Computed values

| compound | system | theory | remark | length of the N–C bond [Å] | length of the N–Si bond [Å] | height relative to the topmost heavy atom of the surface before adsorption [Å] |
|---|---|---|---|---|---|---|
| Ru(0001) with a quarter monolayer of atomic oxygen adsorbed at hcp hollows in a (2×2) arrangement | N atom (bonded to 2 C and Si) of intact adsorbed SiH3(NEt2), adsorption density 0.99 nm⁻² | r2SCAN+rVV10 | at best metastable, as a reacted form is lower | 1.46 | 1.70 | 2.9 |